Calculated properties

r²SCAN run on orthorhombic niobium vanadium molybdenum boride NbVMo₂B₄ (Amm2, no. 38), Ga dopant on a B site (site 1 of 3), sublattice concentration 1/12 finished: unit-cell edge length a = 6.249 Å, b = 3.206 Å, c lattice constant = 8.527 Å, average nearest-neighbor distance at the 2-coordinate dopant site = 2.115 Å, volumetric strain based on volume per atom = 4.072 %
r²SCAN run on tetragonal nickel germanide NiGe (P4/nmm, no. 129) finished: unit-cell edge length a = 3.302 Å, c lattice constant = 4.761 Å, density = 8.401 g/cm3, average nearest-neighbor distance = 2.338 Å, shortest interatomic distance = 2.338 Å